Computed values

Q: What does HSE06 hybrid DFT give for Cs₂Ba₂PAs in P4mm (remark: doubtful: it includes the strain energy of another functional's geometry)?
A: The formation energy is -0.8 eV per atom.

Task: estimate the HSE06 hybrid DFT result for CaTiPb₂O₆ in P4mm.
Answer: theoretical minimum direct energy gap 3.101 eV

Q: What does DFT (PBEsol) give for PdAgSn₆ in R3̄?
A: The formation energy is -0.1 eV per atom.

Q: What does HSEsol give for Y3As4 in I-43d?
A: The D(E) averaged from about 0.4 eV below to about 0.4 eV above EF is 0.521 states/eV per atom.

Q: What does MACE-MPA-0 (machine-learned potential) give for Cd2SnS3 in C2/c?
A: The formation energy is -0.5 eV per atom.

Task: estimate the DFT (PBEsol) result for Lu₂Si₂O₇ in Fd3̄m.
Answer: formation energy -3.2 eV per atom

Task: estimate the GAM result for In₄Al₃NAs₆ in R3m (under biaxial strain of +3% in the (0001) plane).
Answer: mean atomic volume 27 Å^3/atom

Q: What does r2SCAN meta-GGA give for MgZnSn2As4 in C2?
A: The a is 8.436 Å, the b lattice parameter is 11.88 Å, the unit-cell parameter c is 5.966 Å, the density is 4.920 g/cm3 and the nearest-neighbor distance averaged over all atoms is 2.532 Å.

Task: estimate the DFT (PBEsol) result for CrPt₄CoP in P4/mmm (remark: doubtful).
Answer: magnetic moment per atom 0.3 μ_B/atom

Q: What does CHGNet 0.3.0 (machine-learned potential) give for ScCr₂AlO₆ in R3 (under uniaxial strain of -0.8% in the [0001] direction)?
A: The mean atomic volume is 10 Å^3/atom.

Q: What does HSE06 hybrid DFT give for Li₃PSe₄ in Pmn2₁?
A: The longest P–neighbour distance in the first coordination sphere is 2.211 Å.

Q: What does r2SCAN+D3(BJ) give for NbVS4 in C2/m?
A: The mean atomic volume is 18 Å^3/atom.

Q: What does DFT (PBEsol) give for Hg₂Be₃Se₅ in R3m?
A: The formation energy is -0.4 eV per atom.

Task: estimate the PET-OMat-S (machine-learned potential) result for Ru₁₃Sn₃ in Pm3̄m.
Answer: formation energy 0.4 eV per atom

Q: What does HSE06 hybrid DFT give for Ga₃AlN₂P₂ in Pm?
A: The strong optical absorption onset E_onset at 10 μm⁻¹ is 3.278 eV, the R(589 nm) is 23.85 %, the refractive index n (λ = 589 nm) is 2.909, the 589 nm extinction coefficient is 0.029, the refractive index n (λ = 193 nm) is 2.930 and the 193 nm extinction coefficient is 2.627.

Q: What does DFT (PBEsol) give for BaSrGa₆AlIn in Imm2 (+2% biaxial strain parallel to (010), zero out-of-plane strain)?
A: The ⟨σ∥⟩ (tension positive) is 2.217 GPa.